formula	space group	method	result
KPF6 (potassium hexafluorophosphate)	R-3	r²SCAN	principal EFG component V_zz at the K site 0.134 ×10²¹ V/m²; EFG asymmetry (K) 0.00; absolute value of the nuclear quadrupole coupling constant of potassium 0.196 MHz; highest ν_NQR(K) 0.098 MHz; principal EFG component V_zz at the P site -0.059 ×10²¹ V/m²; EFG asymmetry (P) 0.00
Sc3Cu	Cmcm	r²SCAN	volume 21.3 Å³/atom
RbSnSb	R3m	r²SCAN+rVV10	number of 5s electrons per antimony atom in filled states 1.7; occupied Sb 5s band center relative to the valence band maximum -9.08 eV; number of 5p electrons per antimony atom in filled states 3.6; occupied Sb 5p band center relative to the valence band maximum -2.37 eV
K2RaSnTe4	I-42m	r²SCAN+rVV10	Bader volume averaged over K sites 22.3 Å^3; Bader volume averaged over Ra sites 33.8 Å^3; Bader volume averaged over Sn sites 25.0 Å^3; Bader volume averaged over Te sites 49.7 Å^3